Simulation summary

monoclinic ordered GeSe₀.₂₅Te₀.₇₅ (space group Pm), at a pressure of 4 GPa | HSE06 hybrid DFT | atomic volume: 24.3 Å³ per atom
triclinic In₅AlAs₂P₄ (space group P1), ε_biax = -0.5% in the (010) plane | HSE06 hybrid DFT | longest center-to-vertex distance in the As coordination polyhedron: 2.640 angstrom | strain perpendicular to the (010) plane: 0.427 %
orthorhombic Au₂CoGeS₄ (space group Pmn2₁), non-spin-polarized | r2SCAN meta-GGA | computed bandgap: 0.00 eV
tetragonal Ti₈N (space group P4₂/mnm) | PET-OMat-S (machine-learned potential) | formation energy from the elements: -0.37 eV atom⁻¹
monoclinic Si₅S₆ (space group C2/m), [100] axis strained uniaxially by +0.8% | AM05 | average DOS within approximately ±0.4 eV of the Fermi level: 0.302 states/eV per atom
hexagonal TaCo₅ (space group P6̄2m) | SevenNet-l3i5 (machine-learned potential) | minimum optical phonon frequency ω_min at the Γ point (imaginary modes negative): 104.0 cm-1
C12H12Cl4N2Pd (space group P-1) | r2SCAN+D3(BJ) (remark: doubtful) | hole conductivity effective mass (directional harmonic mean): 2.337 mₑ
monoclinic CaCu₃Si₂ (space group C2/m) | SevenNet-0 (machine-learned potential) | bulk modulus B: 85 GPa